Calculated properties

DFT (PBEsol) predicts that CsRbCdZrO4 (I-4) has a static dielectric constant κ of 10.5.
r2SCAN meta-GGA gives CaN6 (Fddd) a theoretical band gap of 3.90 eV.
vdW-DF3-opt1 gives LaInF6 (Fm-3m) (+1% biaxial strain in the (001) plane) a ΔE vs. the undeformed cell of 2.560 meV atom⁻¹ and an average in-plane normal stress (+ tensile, − compressive) of 1.909 GPa.
PET-OMAD-S (machine-learned potential) gives GePb3SiC4Sn (P1) a ΔEf of 0.94 eV per atom.
DFT (PBEsol) predicts that ZrTi2CuGa2 (I4/mmm) has a cell volume per atom of 15.6 Å³ per atom.
HISS+SOC gives Cs2SnCl3I (I4mm) a theoretical band gap of 2.16 eV.
r2SCAN meta-GGA predicts that SiSn (Iba2) (remark: doubtful: two programs disagree under PBEsol; metallic, and in good metals electrons carry most of the heat; the lattice part leaves out scattering by electrons, so may be too high) has a Tr(κL)/3 at room temperature of 8.823 W m-1 K-1.
HSE06 hybrid DFT gives B3N2P (I-4m2) (at 9 GPa) a theoretical band gap of 2.32 eV.
PET-OMat-S (machine-learned potential) gives Cs2PbBr4 (C2/m) (-2% biaxial strain in the (010) plane) a cell volume per atom of 41.4 Å³ per atom.
DFT-LDA predicts that Ag2ZnGeS4 (I-42m) has a theoretical Eg^dir of 0.449 eV. When it is measured, the band gap is 2.5 eV (tetragonal).
DFT-LDA gives MnAl (Pm-3m) (+1% biaxial strain in the (111) plane) (remark: without LO-TO splitting) a highest-frequency Γ mode without LO–TO splitting of 359 cm-1.
r2SCAN meta-GGA gives Ca2LaNbO6 (R3) (at 4 GPa) an a-axis lattice constant of 5.731 Å, a c lattice constant of 14.70 Å, a ρ of 4.859 g/cm^3, a mean nearest-neighbour (NN) spacing of 2.085 Å, a d_min(O–first shell) of 1.946 Å and a longest center-to-vertex distance in the O coordination polyhedron of 2.373 Å.
DFT (PBEsol) predicts that VPbO2 (R-3m) (+2% uniaxial strain along [1-100]) has a mean lateral strain ε_lat of -1.014 %.
DFT (PBEsol) gives CuCdGaS3 (Cm) (+1.5% biaxial strain in the (001) plane) a lowest zone-centre optic mode frequency (negative when imaginary) of 58.75 cm-1.
HSE06 hybrid DFT predicts that Ag2MnPbSe4 (I-42m) has a mean density of states in a window of roughly ±0.2 eV centred on EF of 0.026 states/eV per atom, a spin polarization near the Fermi level of 78.40 % and a largest on-site spin moment of 4.551 Bohr magnetons.
MACE-MPA-0 (machine-learned potential) gives CaAuSi (P4/nmm) a cell volume per atom of 22.1 Å³ per atom.